| Formula | System | Functional | Remark | Result |
|---|---|---|---|---|
| amorphous ternary oxide containing gallium and zinc in a mole ratio of 1 to 5 | Ga atom (bonded to 4 O; 3.84 Å from the defect) at interstitial H (charge -1; as H on metal; nearest metals Zn at 1.7 Å, Zn at 2.0 Å, Zn at 2.4 Å, Zn at 2.5 Å and Zn at 2.9 Å) | HSE06 on r2SCAN geometries | such values missed their lab check; a learned potential made the glass; usually not the lowest form at this charge | ⁷¹Ga QCC (C_Q) -12.8 MHz |
| supported Zn_2 cluster on hydroxylated α-Al2O3(0001) at a bridging-OH density of 15.3 nm⁻² | most stable configuration found, no reaction with the surface | HSE06+D3(BJ)//r2SCAN+rVV10 | the same calculation in r2SCAN+rVV10 missed its lab check | E_b = [n E_adatom/slab − E_cluster/slab − (n − 1) E_slab]/n 0.02 eV; detachment energy of one atom to an isolated adatom 0.04 eV; binding energy per atom relative to free atoms (positive = bound) 0.38 eV |
| interstitial Cl in amorphous Ga-Zn oxide (Ga:Zn = 5:1) | mean over sites | HSE06 + transition-state theory with r2SCAN prefactors | a learned potential made the glass; not checked against measurements; a lower hop is often missed; one hop doesn't show how mobile it is | log10 ν for the lowest-barrier Cl move to another site, ν in s⁻¹, q = -1, at 100 °C -3.3; log10 ν for the lowest-barrier Cl move to another site, ν in s⁻¹, q = -1, at 250 °C 1.4; log10 ν for the lowest-barrier Cl move to another site, ν in s⁻¹, q = -1, at 400 °C 4.1 |
| GdScO3 in its perovskite form | (111) film biaxially strained by -2%, P21/c structure, pseudo-cubic cell with a ≤ b ≤ c, single domain, clamped at constant strain, 0 K | PBEsol | not checked against measurements | minimum eigenvalue of the total (electronic + ionic) dielectric tensor 21.7; middle eigenvalue of the static dielectric tensor 26.6; static relative permittivity ε_r (maximum principal value) 28.1 |